Compound & Space group & System & Theory & Result \\
\hline
In3P2Sb & Imm2 & (010) surface, 13.1 Å film & DFT-HSE06 & theoretical smallest valence-to-conduction band gap at the same k-point 1.014 eV \\
GeSiCSn & #160 & - & MACE-MPA-0 (machine-learned potential) & enthalpy of formation 0.35 eV per atom \\